Simulation summary

RPBE//rev-vdW-DF2 predicts that the reaction CH3CH* → CH2CH* + H* on Mo/N-terminated β-Mo2N(001) (remark: not checked against measurements) has a ΔE_r (each adsorbed species calculated separately) of -0.03 eV.

rev-vdW-DF2 predicts that the bond scission of adsorbed SiHCH3 that gives SiCH3* and H* on molybdenum (110) (remark: not checked against measurements) has a ΔE_r (each adsorbed species calculated separately) of -0.39 eV.